With r2SCAN, we obtain for L10 IrV (space group #123) (remark: has imaginary modes) a most imaginary phonon frequency of -72 cm-1 and a highest phonon frequency of 317 cm-1. Calculations on NbMnSr2O6 (space group #87) with r2SCAN+U (remark: has imaginary modes) yield a most imaginary phonon frequency of -285 cm-1 and a highest phonon frequency of 830 cm-1. Calculations on NH4NiPO4·H2O (space group Pmn21) with r2SCAN+U+rVV10 (remark: has imaginary modes) yield a most imaginary phonon frequency of -128 cm-1, a highest phonon frequency of 3588 cm-1 and a highest longitudinal phonon frequency at gamma of 3588 cm-1. Calculations on AlLaSrS4 (space group #11) with r2SCAN (remark: has imaginary modes) yield a most imaginary phonon frequency of -58 cm-1, a highest phonon frequency of 517 cm-1 and a highest longitudinal phonon frequency at gamma of 517 cm-1.